According to transition-state theory on RPBE//r²SCAN+rVV10, the reaction O-Cu(hfac)* + N2H4 → O-Cu(NHNH2)* + Hhfac (co-reactant's ligand exchange; following O-H* + Cu(hfac)2 → O-Cu(hfac)* + Hhfac; the grafted Cu is bonded to one O of the surface) on α-cristobalite SiO2(101) surface with a single-silanol density of 4.9 nm⁻² (1.63 nm² supercell) (remark: r2SCAN+rVV10 missed its lab check on barriers) has a log10 of the number of barrier crossings per second per free site from the gas at 1 Torr, 300 °C of -3.3, a log10 of the number of barrier crossings per second per free site from the gas at 1 Torr, 400 °C of -2.6, a log k (base 10, s⁻¹) referenced to the adsorbed state, T = 100 °C of -2.5, a log k (base 10, s⁻¹) referenced to the adsorbed state, T = 200 °C of 0.9, a log k (base 10, s⁻¹) referenced to the adsorbed state, T = 300 °C of 3.1 and a log k (base 10, s⁻¹) referenced to the adsorbed state, T = 400 °C of 4.6.